Si, arsenic interstitial (As(i)), charge 0, spin 1/2, about Cs symmetry, nucleus: Si with 4 Si at 2.32 to 2.36 Å, 4.72 Å from the atom with the most spin, mean of 2 alike
functional: PBEsol on HSE06 geometries
remark: the isotropic part lacks core polarization
isotropic hyperfine interaction with the ²⁹Si nucleus: -40.5 MHz
axial component b of the ²⁹Si hyperfine tensor (A∥ = a + 2b): -3.58 MHz